First-principles data

HfCu2Si2 (space group Cmcm) by r2SCAN -> density 8.39 g/cm³, energy above competing phases 52 meV/atom, cohesive energy 5.06 eV/atom, states at Fermi level 0.30 per eV per atom
Hf3K4N16Ti9 (space group No. 99) by r2SCAN -> density 5.44 g/cm³, energy above competing phases 61 meV/atom, cohesive energy 5.96 eV/atom, states at Fermi level 0.20 per eV per atom
AsMg3N (space group No. 73) by r2SCAN -> density 3.04 g/cm³, energy above competing phases 242 meV/atom, cohesive energy 3.21 eV/atom, states at Fermi level 0.02 per eV per atom
Al8LiO18RbV2 (space group No. 164) by r2SCAN -> density 3.44 g/cm³, energy above competing phases 52 meV/atom, cohesive energy 6.06 eV/atom
LuZr2N (space group P-3m1) by r2SCAN -> density 8.13 g/cm³, cohesive energy 6.10 eV/atom, states at Fermi level 0.411 per eV per atom
Na2NiAl10O17 (space group R3m) by r2SCAN -> density 3.50 g/cm³, cohesive energy 6.05 eV/atom
Ga2Gd (space group No. 191) by r2SCAN -> density 7.71 g/cm³, energy above competing phases -81 meV/atom, cohesive energy 3.98 eV/atom, states at Fermi level 0.36 per eV per atom
ClGeI2Rb (space group No. 8) by r2SCAN+rVV10 -> density 4.00 g/cm³, energy above competing phases 36 meV/atom, cohesive energy 2.90 eV/atom